Calculated properties

Q: What does r²SCAN give for an O atom (bonded to 2 In and 1 Ga; 3.64 Å from the defect) at interstitial H (charge -1; as H on metal; nearest metals In at 1.7 Å, Ga at 1.9 Å, Ga at 2.9 Å, In at 3.4 Å and In at 3.5 Å) in amorphous InGaZnO4 (remark: such values missed their lab check; a learned potential made the glass; usually not the lowest form at this charge; the sign means little, as η is near 1)?
A: The ¹⁷O C_Q is 4.28 MHz and the asymmetry η_Q of the quadrupole coupling tensor is 0.96.